Computed values

Q: What does r²SCAN give for Sr2PtSn (space group P21/m)?
A: The ω_p is 1.93 eV, the root-mean-square Fermi velocity is 4.47 ×10⁵ m/s, the resistivity–mean free path product (ρλ) is 65.3 ×10⁻¹⁶ Ω m², the smallest intraband plasma frequency is 0.87 eV, the maximum Drude plasma frequency is 2.96 eV and the product of resistivity and electron mean free path along the most favourable axis is 30.5 ×10⁻¹⁶ Ω m².

Task: estimate the r²SCAN+rVV10 result for Cd1 K2 Se4 Zr1 (space group P2/m).
Answer: calculated E_g^dir 0.95 eV

Q: What does r²SCAN give for Nb3WMn4 (space group Pmmm)?
A: The ε″ (interband, 3 eV) is 29 and the ε″ (interband, 5 eV) is 19.

Task: estimate the r²SCAN+rVV10 result for Cs3 S8 Tl1 W2 (space group P-3m1).
Answer: heat of formation -1.0 eV per atom

Q: What does r²SCAN give for Al3 Rh1 Sc3 Sn2 (space group P-62m) (remark: metallic, and in good metals electrons carry most of the heat)?
A: The electronic contribution to the thermal conductivity at room temperature (Wiedemann–Franz law) is 22 W/m-K, the Pugh's ratio B/G is 1.47, the longitudinal speed of sound is 5.84 km/s, the shear-wave speed c_s is 3.49 km/s, the mean sound speed is 3.86 km/s, the Debye temperature is 427 K and the theoretical minimum κ_L is 0.99 W/m-K.

Task: estimate the r²SCAN+SOC result for Cr4 Ru1 (space group I4/m).
Answer: magnetocrystalline anisotropy K -1.66 MJ/m³ and MAE -0.17 meV per magnetic atom

Task: estimate the r²SCAN+rVV10 result for Ba2Bi (space group I4/mmm).
Answer: elastic constant C11 43.7 GPa, elastic constant C12 8.2 GPa, elastic constant C13 14.9 GPa, elastic constant C33 64.5 GPa, elastic constant C44 11.8 GPa and elastic constant C66 19.0 GPa

Q: What does r²SCAN give for Mg4N2S (space group Cmcm)?
A: The incompressibility is 103 GPa.